PET-MAD-S 1.6 (machine-learned potential) predicts that Ga3Al2P4Bi in R3m, #160 (remark: without LO-TO splitting) has a top optical phonon of 453 cm-1.

PET-MAD-S 1.6 (machine-learned potential) gives NbSi6C3Ge4 in R3m, #160 (remark: without LO-TO splitting) a top optical phonon of 808 cm-1.

PET-OMat-S (machine-learned potential) gives VNi3AlGa in P4mm, #99 (remark: without LO-TO splitting) a top optical phonon of 322 cm-1.

r2SCAN predicts that Na2CrO4 (disodium chromate) in R-3, #148 (remark: without LO-TO splitting) has a top optical phonon of 972 cm-1.